Calculations on AgCdVO4 [Cmcm] with r2SCAN meta-GGA yield a formation energy from the elements of -1.76 eV/atom.
With r2SCAN meta-GGA, we obtain for LiMn2As2 [Immm] a formation energy from the elements of -0.48 eV/atom.
Calculations on Cr2VO6 [Cm] with r2SCAN+U yield a formation energy from the elements of -2.24 eV/atom.
With HSE06 hybrid DFT, we obtain for TiTeI [C2/m] a formation energy from the elements of -0.95 eV/atom.
With r2SCAN+rVV10, we obtain for Ca2ZrN2 [R-3m] a formation energy from the elements of -1.41 eV/atom.
With r2SCAN+rVV10, we obtain for (NH4)2B4O7·2H2O [Fdd2] a formation energy from the elements of -1.46 eV/atom.
Calculations on YbIF [P4/nmm] with DFT (PBE) yield a formation energy from the elements of -2.59 eV/atom.
With r2SCAN meta-GGA, we obtain for Tm5Si3C [P6_3/mcm] a formation energy from the elements of -0.75 eV/atom.
With r2SCAN+rVV10, we obtain for Al2O2BrCl [Pmm2] a formation energy from the elements of -2.53 eV/atom.
With r2SCAN meta-GGA, we obtain for Zn2(NH2)N [C2] a formation energy from the elements of -0.14 eV/atom.
Calculations on CsNiRhTe2 [I-4m2] with DFT (PBE) yield a formation energy from the elements of -0.39 eV/atom.
With r2SCAN+rVV10, we obtain for MnOF [Pmmn] a formation energy from the elements of -2.39 eV/atom.
Calculations on KInSn2 [I-42d] with r2SCAN meta-GGA yield a formation energy from the elements of -0.25 eV/atom.
With DFT (PBE), we obtain for KYSn [Pnma] (no spin) a formation energy from the elements of -0.35 eV/atom.
Calculations on CsThBrCl4 [P2_1/c] with r2SCAN+rVV10 yield a formation energy from the elements of -2.44 eV/atom.
Calculations on BaB2O3F2 [Pnc2] with r2SCAN meta-GGA yield a formation energy from the elements of -3.16 eV/atom.
Calculations on LaLuIrO6 [P312] with r2SCAN meta-GGA yield a formation energy from the elements of -2.43 eV/atom.
With r2SCAN meta-GGA, we obtain for Na2BeSi5O12 [C2] a formation energy from the elements of -2.80 eV/atom.
Calculations on La2CdThO6 [R-3m] with HSE06 hybrid DFT yield a formation energy from the elements of -3.12 eV/atom.
Calculations on CaMg2Cu3As3 [R3m] with HSE06 hybrid DFT yield a formation energy from the elements of -0.56 eV/atom.
Calculations on MnFe2O4 [R3m] with r2SCAN meta-GGA yield a formation energy from the elements of -1.77 eV/atom. Measurements on MnFe2O4 (spinel, Fd-3m) find a formation enthalpy of -293.5 kcal/mol (298 K, galvanic cell EMF).
Calculations on ThCBr [C2/m] with r2SCAN+rVV10 yield a formation energy from the elements of -1.25 eV/atom.
With DFT (PBE), we obtain for NaFeS2 [I-42d] a formation energy from the elements of -0.71 eV/atom.
Calculations on Tl3GaF6 [P2_1/c] with DFT (PBE) yield a formation energy from the elements of -2.16 eV/atom.
Calculations on LuPaSe4 [P2/c] with r2SCAN+rVV10 yield a formation energy from the elements of -1.73 eV/atom.
Calculations on Sc2BeSi2 [P4/mbm] with DFT (PBE) yield a formation energy from the elements of -0.58 eV/atom.
Calculations on LuNi4Bi [F-43m] with r2SCAN meta-GGA yield a formation energy from the elements of -0.20 eV/atom.
Calculations on Ba2AsF [Pmmn] with r2SCAN meta-GGA yield a formation energy from the elements of -2.37 eV/atom.
With r2SCAN+U, we obtain for CdNi4Mn7F24 [Cmm2] a formation energy from the elements of -2.69 eV/atom.
With r2SCAN+rVV10, we obtain for alpha-molybdenum digermanide a formation energy from the elements of -0.18 eV/atom.
Calculations on Y4CdS7 [Cm] with r2SCANh yield a formation energy from the elements of -2.15 eV/atom.
Calculations on K4O(O2) [C2/m] with r2SCAN meta-GGA yield a formation energy from the elements of -1.17 eV/atom.